Simulation summary

transition-state theory on HSE06-D3(BJ)//r2SCAN+rVV10 gives the reaction O-H* + Hf(NMe2)4 → O-Hf(NMe2)3* + HNMe2 (Hf(NMe2)4 = tetrakis(dimethylamido)hafnium) at a full inhibitor layer of dichlorodimethylsilane (bound by SiMe2Cl2 + H* → SiC2H6Cl* + HCl; 3.3 per nm²), less one molecule per cell, on amorphous HfO2 film surface with an areal OH density of 6.7/nm² (in-plane cell area 1.19 nm², pressure of the gas 10 Pa) (remark: not checked against measurements; one patch of a glass that a learned potential made; the top may be a constrained point on the way into the layer; with estimated vibrations) a Arrhenius activation energy of the reaction from the adsorbed state (250 °C) of 0.49 eV, a log10 of the rate constant of the reaction from the adsorbed state in s⁻¹ (250 °C) of 4.0, a log10 of the reverse rate constant in s⁻¹ (250 °C) of 7.2 and a log10 of the reaction probability per collision (250 °C) of -7.8.